Computed values

Within transition-state theory on optB88-vdW//r²SCAN+rVV10, tetrakis(dimethylamido)hafnium adsorbed on a full inhibitor layer of trimethoxy(propyl)silane (bound by Si(nPr)(OMe)3 + H* → SiC5H13O2* + CH4O; 2.8 per nm²) on amorphous SiO2 with 4.1 OH per nm² (1.45 nm² cell, gas at 10 Pa) (remark: not checked against measurements; one patch of a glass that a learned potential made; the slab has a lower form; with estimated vibrations) is found to have a log₁₀ of the equilibrium fractional surface coverage of the undissociated molecule at 250 °C, reactions excluded of -7.0.

An O atom (bonded to 3 In and 1 Ga at 1.95 to 2.34 Å) in amorphous InGaZnO$_{4}$ quenched at 3 K/ps (defect-free, melt-quenched sample 7) was studied in HSE06 on r²SCAN geometries (remark: such values missed their lab check; a learned potential made the glass), where its electric quadrupole coupling constant C_Q of the O-17 nucleus equals -2.80 MHz.